Simulation summary

Al₄ScBe₄Gd₃O₁₆ [No. 6]
functional: DFT-r2SCAN
bulk modulus: 188 GPa